At the optB86b-vdW on r²SCAN geometries level, Pt diffusing by the vacancy mechanism in intermetallic ScAl (Pm-3m) (Sc-site species + V_Sc pair, chemical-potential range cut off by elemental precipitation or spontaneous vacancies, stability against other compounds not imposed) (remark: the same calculation in r2SCAN missed its lab check; the whole cell distorts, so it may depend on the cell's size; may not be converged with the cell's size; an upper bound; diffusion in real samples may be far faster) shows an E_a for diffusion, equilibrium c_v, Sc-rich of 2.04 eV and an E_a for diffusion, equilibrium c_v, Al-rich of 1.09 eV.